Computed values

Compound	Space group	Case	Functional	Remark	Result
HfO2	Pca21	C on O's site, in its lowest form at each charge	r2SCAN	the supercell may bias an open shell's anisotropy; not checked against measurements	lowest principal value of the elastic dipole (positive if it expands the crystal) (charge +1, Fermi level at the valence band top) -9.3 eV; middle principal value of the elastic dipole (positive if it expands the crystal) (charge +1, Fermi level at the valence band top) 8.3 eV; highest principal value of the elastic dipole (positive if it expands the crystal) (charge +1, Fermi level at the valence band top) 16.2 eV
4H-SiC	P63mc	interstitial Ge, in the lowest form on its migration path	DD-r2SCAN	a rival form or path lies close; not checked against measurements	lowest principal value of the elastic dipole (positive if it expands the crystal) (charge +2, Fermi level at the valence band top) 19.8 eV; middle principal value of the elastic dipole (positive if it expands the crystal) (charge +2, Fermi level at the valence band top) 20.0 eV; highest principal value of the elastic dipole (positive if it expands the crystal) (charge +2, Fermi level at the valence band top) 22.7 eV